Computed values

| crystal | symmetry | case | theory | remark | result | measured |
|---|---|---|---|---|---|---|
| tetragonal LaAg8Zn4 | I4/mmm, no. 139 | - | HSE06 | - | density of states within about 0.4 eV of the Fermi level 0.348 states/eV per atom | - |
| orthorhombic La2Cu2O5 | Pbam, no. 55 | Co substitutional on Cu, site fraction 1/8 | TM | doubtful: it includes the strain energy of another functional's geometry | substitution energy -0.67 eV | - |
| tetragonal In5NAs4 | I-4, no. 82 | Pb substitutional on In (next to 4 As), site fraction 1/20 | PET-MAD-S 1.6 (machine-learned potential) | - | substitution energy 1.04 eV | - |
| cubic ScAu2Zn | Fm-3m, no. 225 | (110) facet, 9.2 Å thick film | optPBE-vdW | - | work function 4.24 eV | - |
| Nb2Ru | - | thin film exposing the (001) face, ≈10 Å thick, Nb → V substitution at the outermost Nb sites | PBEsol | - | work function 3.82 eV | - |
| orthorhombic Ta5Ti3C8 | C222, no. 21 | Mg substitutional on Ti (site 2 of 2), site fraction 1/6 | SCAN+rVV10 | - | density of states within about 0.4 eV of the Fermi level 0.261 states/eV per atom | - |
| trigonal Al4PAs3 | P3m1, no. 156 | (11-20) facet, 6.0 Å thick film | HISS | doubtful: it includes the strain energy of another functional's geometry | surface energy 0.90 J/m² | - |
| GeAs2 | - | neutral Ge vacancy (site 2 of 2) in a sheet, 48-atom host supercell | HISS | - | theoretical widest gap near the Fermi level 1.123 eV | - |
| monoclinic ZrO2 | P21/c, no. 14 | (110) facet, 10.9 Å thick film | HSE06 | - | surface energy 1.35 J/m² | ZrO2 (monoclinic, P21/c): mean surface energy 2.9 J/m² (surface enthalpy, hydrated surface, averaged over facets, calorimetry on nanoparticles) |
| rhombohedral YInSe2 | R3m, no. 160 | - | EV93 | - | mean electronic relative permittivity 8.688; long-wavelength refractive index (mean over directions) 2.948; birefringence (extraordinary less ordinary index) 0.259 | - |
| tetragonal Pt5Cu | P4/mmm, no. 123 | (110) facet, 7.8 Å thick film | r2SCAN | - | surface energy 2.01 J/m² | - |
| tetragonal Cs3PdH5 | P4/mbm, no. 127 | neutral Pd vacancy, 36-atom host supercell | optPBE-vdW | - | net spin moment of the cell 0.003 μB; largest spin moment on one atom 0.000 μB | - |
| tetragonal SrHN | I4mm, no. 107 | (110) facet, 10.6 Å thick film | r2SCAN | - | surface energy 0.27 J/m² | - |
| Au2Al | - | thin film exposing the (001) face, ≈11 Å thick, Au → Zn substitution at the outermost Au sites | HSE06 | - | work function 4.01 eV | - |
| monoclinic ScOF | - | - | PBEsol | - | theoretical band gap 4.52 eV | - |
| Au5AgSb | P4/mmm | neutral Au vacancy (10-fold site), 28-atom cell | LDA | - | density of states within about 0.4 eV of the Fermi level 0.358 states/eV per atom | - |
| orthorhombic Rb2Cs2Au8As3P | C222, no. 21 | - | r2SCAN | - | density 6.897 g/cm³; mean distance to the nearest neighbour 2.749 Å; lattice constant a 8.518 Å; lattice constant b 15.06 Å; lattice constant c 8.513 Å; mean distance from P to its 4 nearest neighbours 2.331 Å | - |
| monoclinic Hf7CrZn4N4 | Cm, no. 8 | - | MACE-MPA-0 (machine-learned potential) | - | shear modulus (Hill average) 67.75 GPa; Young's modulus (Hill average) 172.3 GPa; highest zone-centre vibration of the computed cell 397.0 cm⁻¹; energy of mixing from Cr2ZnN and Hf2ZnN in the P63/mmc structure 22.03 meV/atom; Poisson's ratio (Hill average) 0.271; longitudinal speed of sound in a polycrystal 4.410 km/s | - |
| orthorhombic Si5Ge3Sn2 | Imm2, no. 44 | neutral Ge vacancy (site 3 of 3), 30 atoms per supercell, pure elements as reference | HSE06 | doubtful: it includes the strain energy of another functional's geometry | formation energy 3.82 eV | - |
| rhombohedral Pt3In4 | R-3m, no. 166 | Ga substitutional on In (7-fold site), site fraction 1/16 | r²SCAN+SOC | - | density of states within about 0.4 eV of the Fermi level 0.391 states/eV per atom | - |
| trigonal CaPtGe | P31m, no. 157 | neutral Ca-on-Pt antisite (next to 6 Ca and 3 Ge), 27-atom host supercell | TM | - | density of states within about 0.4 eV of the Fermi level 0.439 states/eV per atom | - |
| Cs2ZrCl4Br2 | C2/m | (100) surface, 12.8 Å film | HSEsol | - | theoretical band gap 4.48 eV | - |
| monoclinic Ag2GeTe3 | Cm, no. 8 | - | r2SCAN | - | density of states within about 0.4 eV of the Fermi level 0.252 states/eV per atom | - |
| monoclinic Sr4Ir2Cd3In | Cm, no. 8 | - | r2SCAN | - | density 6.898 g/cm³; mean distance to the nearest neighbour 2.924 Å; lattice constant a 11.65 Å; lattice constant b 4.429 Å; lattice constant c 12.02 Å; β of the conventional cell 112.9 ° | - |